HSE06 on r²SCAN geometries run on amorphous In-Ga-Zn-O (In:Ga:Zn = 10:1:1), Zn atom (bonded to 4 O at 1.86 to 2.18 Å), melt-quench model no. 7, without defects (remark: such values missed their lab check; a learned potential made the glass) finished: ⁶⁷Zn quadrupolar coupling constant C_Q = 49.8 MHz
r²SCAN+rVV10//rev-vdW-DF2 run on O2* → 2 O* on Me-amd-precovered Ru(10-15) (2.4 Me-amd nm⁻²), 1.69 nm² cell, Me-amd: N,N'-dimethylacetamidinate (remark: the same calculation in rev-vdW-DF2 missed its lab check on clean surfaces' barriers; an adsorbed state may be short-lived; it may split as it lands) finished: E_TS − E_IS, with the adsorbed reactant as initial state = 0.03 eV